DFT results

Calculations on the gas-phase proton-transfer reaction PtF5I + HI → PtF4I2 + HF with transition-state theory with Eckart tunneling on PBE0-D3(BJ)//ωB97X-D3(BJ) (remark: the same calculation in ωB97M-V missed its lab check on rates; in ωB97M-V at 300 °C it's limited by collisions, so only an upper bound; a lower saddle may exist; one step's saddle wasn't found in DFT; overstated, as the saddle lies below the reactants; strong spin-orbit coupling is left out) yield a log10 of the rate constant in cm³ molecule⁻¹ s⁻¹ (100 °C, high-pressure limit) of -9.7, a log10 of the rate constant in cm³ molecule⁻¹ s⁻¹ (200 °C, high-pressure limit) of -9.6, a log10 of the rate constant in cm³ molecule⁻¹ s⁻¹ (300 °C, high-pressure limit) of -9.6 and a log10 of the rate constant in cm³ molecule⁻¹ s⁻¹ (400 °C, high-pressure limit) of -9.5.
Calculations on the formation of Ir(CO)4 and NH3 from IrH(CO)4 and NH2 via gas-phase abstraction with transition-state theory with Eckart tunneling on r²SCAN-D4//ωB97X-D3(BJ) (remark: not checked against measurements; overstated, as the saddle lies below the reactants; strong spin-orbit coupling is left out) yield a log10 of the rate constant in cm³ molecule⁻¹ s⁻¹ (100 °C, high-pressure limit) of -11.6, a log10 of the rate constant in cm³ molecule⁻¹ s⁻¹ (200 °C, high-pressure limit) of -11.8, a log10 of the rate constant in cm³ molecule⁻¹ s⁻¹ (300 °C, high-pressure limit) of -11.9 and a log10 of the rate constant in cm³ molecule⁻¹ s⁻¹ (400 °C, high-pressure limit) of -12.0.